Computed values

According to r2SCAN+rVV10, C2/m Ga2O3(100) on I4/m Ga2Te5(121) has a work of separation of 0.387 J/m², a shortest distance across of 2.06 Å and an interface dipole of -0.476 eV.
At the r2SCAN+rVV10 level, PdP2O6 (010) with a BaNb7O9 (001) overlayer shows a shortest distance across of 2.76 Å.
At the r2SCAN+rVV10 level, MgPSe3 (0001) with a Rb2O (111) overlayer shows a work of separation of 0.330 J/m², a shortest distance across of 3.30 Å and an interface dipole of -3.07 eV.
At the r2SCAN+rVV10 with HSE06 band edges level, 1L-MgAl2S4/1L-HfS2 (remark: this method failed a lab check: barrier for holes) shows a hole barrier from the lower sheet into the upper of -0.941 eV.
According to r2SCAN+rVV10 with HSE06 band edges, monolayer ZrSe2 on TaN(100) (remark: this method failed a lab check: a barrier's change between two contacts, against spectra) has an electron barrier of 0.230 eV and a hole barrier of 0.812 eV.
At the r2SCAN+rVV10 with HSE06 band edges level, 1L-SnO/1L-arsenene (remark: this method failed a lab check: barrier for holes) shows a hole barrier from the lower sheet into the upper of 0.501 eV.
According to r2SCAN+rVV10 with HSE06 band edges, a film of RbLuO2 (10-14) on WSe2 (0001), lattice match 2 has a valence offset (film less substrate) of -0.243 eV and a conduction offset (film less substrate) of 3.51 eV.
According to r²SCAN, InB3O6 [C2] has an energy of formation of -2.37 eV per atom.
According to r²SCAN, an amorphous SiO2–HfO2 dielectric stack incorporating a layer of Gd–Zr–O with cation fractions of 50% Gd and 50% Zr (remark: a learned potential made the glass) has an added thickness of 2.66 Å and an energy per cation from its crystalline oxide of 0.105 eV.
At the r2SCAN+rVV10 level, Pbam PbZrO3(001) on F-43m InP(100) shows a work of separation of 1.17 J/m², a shortest distance across of 2.12 Å and an interface dipole of -0.441 eV.
According to r2SCAN+rVV10, Pm-3m HoMg(110) on Cmce P(010) (remark: this method failed a lab check: work of separation) has a work of separation of 1.80 J/m².
At the r²SCAN level, a (014)-oriented surface of Co3FeMn4 [Immm, #71] shows a surface energy of 2.30 J/m².